Simulation summary

Bi3PS3 (space group P21/m) by r²SCAN+rVV10 => barycentre of the filled part of the S 3p band referenced to the valence band edge Ev -2.51 eV
W2RhIr9 (space group P4/mmm) by r²SCAN => mean net atomic charge of W from Bader analysis 1.36 e, mean net atomic charge of Rh from Bader analysis 0.10 e, mean net atomic charge of Ir from Bader analysis -0.31 e